DFT results

non-crystalline SiO2 with 4.1 surface OH groups per square nanometer, reaction O-[C4H12NSi]* + HfCp(NMe2)3 → O-Hf(C5H5)(NMe2)2* + [C4H12NSi]NMe2 (HfCp(NMe2)3 = (cyclopentadienyl)tris(dimethylamido)hafnium) at a full inhibitor layer of bis(dimethylamino)dimethylsilane (bound by SiMe2(NMe2)2 + H* → SiC4H12N* + C2H7N; 2.1 per nm²), simulation cell cross-section 1.45 nm² / optB88-vdW//r2SCAN+rVV10 (remark: not checked against measurements; an unconfirmed saddle; one patch of a glass that a learned potential made; the slab has a lower form) / transition-state energy (relative to the separated reactants) 1.29 eV / activation barrier (from the adsorbed state) 2.41 eV